First-principles data

| formula | system | method | remark | result |
|---|---|---|---|---|
| oxygen vacancy in low-density amorphous InGaZnO4 (4.75 g/cm³) | 168-atom supercell, sample 4 | HSE06 (relaxed in HSE06) | a learned potential made the glass; not checked against measurements; the RPA puts such levels lower in energy; corrected for the glass's own relaxation | E_CBM − ε(+2/0), each charge state in its own ground-state site 0.18 eV |
| O vacancy holding two H in amorphous In-Ga-Zn oxide (In:Ga:Zn = 1:3:6) | site average | DD-PBE0 | a learned potential made the glass; not checked against measurements | (0/+2) CTL below the CBM 0.20 eV; trap depth below EC of the (+2/0) level, after any downhill migration hop in each charge state 0.28 eV |
| hydrogen interstitial in a-Ga2O3 | 180-atom supercell, sample 5 | HISS | a learned potential made the glass; not checked against measurements | (+1/-1) transition level below the conduction band minimum (most stable site for each charge state, hydride only for charge -1) 0.38 eV; E_CBM − ε(+1/-1), each charge state in its own ground-state site 0.55 eV |
| interstitial hydrogen in amorphous indium gallium zinc oxide (In:Ga:Zn = 1:1:2) | 162-atom supercell, sample 4 | HSE06 (relaxed in HSE06) | a learned potential made the glass; not checked against measurements; the RPA puts such levels lower in energy | (+1/-1) transition level below the conduction band minimum (most stable site for each charge state, hydride only for charge -1) -0.87 eV; E_CBM − ε(+1/-1), each charge state in its own ground-state site -0.42 eV |
| interstitial O in amorphous Ga-Zn oxide (Ga:Zn = 1:1) | at a site where it rests at charge 0 as a peroxide ion, with O bonded to Zn at 1.99 Å, Ga at 2.01 Å, and O bonded to Ga at 1.89 Å | HSE06 | a learned potential made the glass; not checked against measurements, and a related check on crystals missed; the RPA puts such levels lower in energy; one site in one model; includes a lasting rearrangement of the glass | (−2/0) CTL below the CBM 1.35 eV |
| substitutional fluorine impurity (F_O) in amorphous In-Ga-Zn-O of composition In:Ga:Zn = 1:3:2 | O site, original bond lengths Ga–O 1.84 Å, Zn–O 1.98 Å, Ga–O 2.01 Å, Zn–O 2.16 Å | HISS | a learned potential made the glass; not checked against measurements; one site in one model | (−1/+1) CTL below the CBM -0.27 eV |
| Bi on N's site in free-standing monolayer h-BN | - | HSE06 | the conduction band edge is a weakly bound state; such values missed their lab check | (0/+1) CTL below the CBM 5.32 eV; (−1/0) CTL below the CBM 0.25 eV |
| hydrogen interstitial in a-In2O3 | 180-atom supercell, sample 1 | HSE06 (relaxed in HSE06) | a learned potential made the glass; not checked against measurements; the RPA puts such levels lower in energy | (+1/-1) transition level below the conduction band minimum (most stable site for each charge state, hydride only for charge -1) -1.43 eV; E_CBM − ε(+1/-1), each charge state in its own ground-state site -0.99 eV |
| O-vacancy defect in a-In-Ga-Zn-O of metal composition In:Ga:Zn = 3:1:1 (atomic) | site average | HISS | a learned potential made the glass; not checked against measurements; leaves out sites that trap nothing, so probably too deep for the whole film; some of its traps are shallow in r2SCAN, and may ionise in a larger cell | (0/+2) CTL below the CBM -0.03 eV; trap depth below EC of the (+2/0) level, after any downhill migration hop in each charge state -0.20 eV; (+2/0) level depth below EC, both charge states fixed at one site 0.05 eV |
| N on O's site in amorphous In-Ga-Zn oxide (In:Ga:Zn = 3:1:2) | at an O site originally bonded to In at 2.03 Å, In at 2.05 Å, In at 2.08 Å | r2SCAN | a learned potential made the glass; not checked against measurements, and a related check on crystals missed; the RPA puts such levels lower in energy; one site in one model; in a larger cell the conduction band may take its electrons | (−1/+1) CTL below the CBM 0.74 eV |
| O at an interstitial site in amorphous Ga-Zn oxide (Ga:Zn = 1:5 at. ratio) | site where the 0 charge state forms a peroxide anion, each O coordinated to two Zn, at 1.94 and 2.00 Å for one O and 1.96 and 1.97 Å for the other | r2SCAN | a learned potential made the glass; not checked against measurements, and a related check on crystals missed; the RPA puts such levels lower in energy; one site in one model | (−2/0) CTL below the CBM 0.91 eV |
| O at an interstitial site in amorphous In-Ga oxide (In:Ga = 3:1 at. ratio) | peroxide site, bond lengths at q = 0: O(1)–Ga 1.96 Å, O(1)–In 2.20 Å, O(2)–Ga 1.88 Å, O(2)–In 2.56 Å | r2SCAN | a learned potential made the glass; not checked against measurements, and a related check on crystals missed; the RPA puts such levels lower in energy; one site in one model | (−2/0) CTL below the CBM 0.55 eV |
| substitutional H on an O site in amorphous indium zinc oxide (In/Zn = 1/2) | N = 6 sites, environment 2 In + 2 Zn, mean | HSE06 | a learned potential made the glass; not checked against measurements; the RPA puts such levels lower in energy; some of its traps are shallow in r2SCAN, and may ionise in a larger cell | (−1/+1) CTL below the CBM -0.94 eV; trap depth below EC of the (+1/-1) level, after any downhill migration hop in each charge state -0.99 eV |
| N_O in amorphous In-Ga oxide (In:Ga = 1:2) | on a fourfold-coordinated O site with Ga (1.90, 1.90, 1.97 Å) and In (2.54 Å) neighbors in the pristine host | r2SCAN | a learned potential made the glass; not checked against measurements, and a related check on crystals missed; a single hole may be bound too weakly; one site in one model | (0/+1) CTL below the CBM 1.06 eV; (−1/0) CTL below the CBM 1.54 eV; (0/+1) CTL above the VBM 0.92 eV; (−1/0) CTL above the VBM 0.44 eV |
| F_O in amorphous In-Ga oxide (In:Ga = 2:1) | at an O position whose bonds measured 1.87 and 1.92 Å to Ga and 2.24 Å to In before the defect was introduced | HISS | a learned potential made the glass; not checked against measurements; one site in one model; may include the glass's own relaxation; includes a lasting rearrangement of the glass | (−1/+1) CTL below the CBM -0.42 eV |
| O at an interstitial site in amorphous In-Zn oxide (In:Zn = 1:1 at. ratio) | at a site where it rests at charge 0 as a peroxide ion, with O bonded to Zn at 1.97 Å, In at 2.33 Å, In at 2.40 Å, and O bonded to In at 2.17 Å, Zn at 2.35 Å, In at 2.38 Å | HSE06 | a learned potential made the glass; not checked against measurements, and a related check on crystals missed; the RPA puts such levels lower in energy; one site in one model | (−2/0) CTL below the CBM 0.45 eV |
| interstitial H in amorphous In-Ga-Zn oxide (In:Ga:Zn = 3:2:1) | mean over samples | r2SCAN | a learned potential made the glass; not checked against measurements; the RPA puts such levels lower in energy | (+1/-1) transition level below the conduction band minimum (most stable site for each charge state, hydride only for charge -1) -1.11 eV |
| O-vacancy defect in a-In-Ga-Zn-O of metal composition In:Ga:Zn = 2:3:1 (atomic) | 174-atom supercell, sample 1 | DD-PBE0 | a learned potential made the glass; not checked against measurements | E_CBM − ε(+2/0), each charge state in its own ground-state site 0.20 eV |
| interstitial O2 in amorphous Ga-Zn-O (Ga:Zn = 2:1) | at a site next to a void, relaxing in charge state 0 to triplet O2 with one O–Zn bond of 2.44 Å and the other O not bonded to any metal | r2SCAN | a learned potential made the glass; not checked against measurements, and a related check on crystals missed; one site in one model | (−2/0) CTL below the CBM 0.55 eV; (−1/0) CTL below the CBM 0.61 eV; (−2/−1) CTL below the CBM 0.49 eV |
| substitutional fluorine impurity (F_O) in amorphous In-Ga-Zn-O of composition In:Ga:Zn = 5:1:3 | O site originally coordinated by Ga (1.79 Å), Zn (1.88 Å) and In (2.10 Å) | HSE06 | a learned potential made the glass; not checked against measurements; one site in one model; in a larger cell the conduction band may take its electrons; includes a lasting rearrangement of the glass | (−1/+1) CTL below the CBM -1.14 eV |
| interstitial O in amorphous Ga-Zn oxide (Ga:Zn = 1:2) | at a site where it rests at charge 0 as a peroxide ion, with O bonded to Ga at 1.95 Å, Zn at 2.07 Å, Zn at 2.25 Å, and O bonded to Zn at 2.07 Å, Zn at 2.09 Å | HISS | a learned potential made the glass; not checked against measurements, and a related check on crystals missed; one site in one model | (−2/0) CTL below the CBM 2.01 eV; (−2/0) CTL above the VBM 1.66 eV |
| N_O in amorphous In-Zn oxide (In:Zn = 5:1) | O site originally coordinated by Zn (2.07 Å) and three In (2.16, 2.19 and 2.33 Å) | r2SCAN | a learned potential made the glass; not checked against measurements, and a related check on crystals missed; a single hole may be bound too weakly; one site in one model | (−1/0) CTL below the CBM 0.44 eV; (−1/0) CTL above the VBM 0.50 eV |
| +2 charge state of the peroxide created when holes self-trap in amorphous 1:2:1 In-Ga-Zn oxide | in the few-Å vicinity of a VBM O atom, initially threefold coordinated (Ga 1.78 Å, Zn 1.96 Å, In 2.02 Å) | HSE06 | a learned potential made the glass; not checked against measurements, and a related check on crystals missed; one site in one model; includes a lasting rearrangement of the glass | (0/+2) CTL below the CBM 1.69 eV; (0/+2) CTL above the VBM 1.05 eV |
| substitutional nitrogen impurity (N_O) in amorphous In-Ga-Zn-O of composition In:Ga:Zn = 2:1:2 | on O site, pre-defect bond distances to Zn/In/In = 1.98/2.08/2.09 Å | HISS | a learned potential made the glass; not checked against measurements, and a related check on crystals missed; one site in one model | (−1/+1) CTL below the CBM 1.14 eV; (−1/+1) CTL above the VBM 2.00 eV |